DFT results

At the DFT-PBE level, the Sr$_2$TiSnO$_6$(1 0 0) surface [I4/m, no. 87] (5.7 Å film) shows an E$_{surf}$ of 0.8 J m⁻².